Computed values

Formula; Case; Method; Remark; Result
rutile TiO2; Au_i center; G0W0@r²SCAN + r²SCAN relaxation energies; "a lower state may be missing; spin-orbit coupling matters here, and is left out; less sure for a partly filled d or f shell; an unsure finite-size correction; the host's gap is unsure; not converged with the cell's size; not checked against measurements"; (+5/+3) charge transition level above the VBM 0.94 eV
Se vacancy (V_Se) in a free-standing puckered GeSe monolayer; -; r²SCAN+rVV10; "an unsure charge correction; such values missed their lab check"; "(+2/+1) charge transition level above the VBM -0.51 eV; (+2/+1) charge transition level below the CBM 2.12 eV; ε(+2/+1) − E_vac -5.50 eV; (-1/-2) charge transition level above the VBM 1.43 eV; (-1/-2) charge transition level below the CBM 0.18 eV; ε(-1/-2) − E_vac -3.56 eV"